Calculated properties

| formula | case | functional | remark | transition level above valence band of amorphous InGaZnO4 (+1/0) [eV] | transition level above valence band of amorphous InGaZnO4 (0/-1) [eV] | transition level above valence band of amorphous InGaZnO4 (-1/-2) [eV] | transition level above valence band of amorphous InGaZnO4 (-2/-3) [eV] |
|---|---|---|---|---|---|---|---|
| Ga vacancy near the interface of amorphous SiO2 on amorphous InGaZnO4 | distance from interface 1 into the amorphous InGaZnO4: 2.6 Å | HISS | one site in one model; a metastable level in HSE06; includes a wider rearrangement of the stack; the same calculation in HSE06 missed its lab check | 1.88 | 1.05 | 2.46 | 1.85 |